r2SCAN+rVV10 gives a Si atom (in a molecule with no bond to the surface; bonded to 2 N and 2 C) of intact adsorbed SiMe2(NMe2)2 on amorphous Si3N4 surface with 4.3 NH2 and 4.3 NH groups per nm² (at a coverage of 0.86/nm²) (remark: one small patch, and a learned potential made the glass; the surface is metastable, as it has a lower form) a shortest Si–N bond length of 1.72 Å, a longest Si-N bond distance of 1.76 Å, a shortest Si–C bond length of 1.86 Å, a longest Si-C bond distance of 1.87 Å and a height along the surface normal, measured from the adsorbate-free slab's topmost heavy atom of 2.2 Å.

r2SCAN+rVV10 gives a Si atom (bonded to 2 N and 2 C) of intact adsorbed SiMe2(NMe2)2 on buckled-dimer Si0.5Ge0.5(100)p(2×2) surface without adsorbates (at a coverage of 0.82/nm²) (remark: one random arrangement of the alloy; at best metastable, as a reacted form is lower) a shortest Si–N bond length of 1.72 Å, a longest Si-N bond distance of 1.88 Å, a d(Si–C) of 1.85 Å and a height along the surface normal, measured from the adsorbate-free slab's topmost heavy atom of 2.5 Å.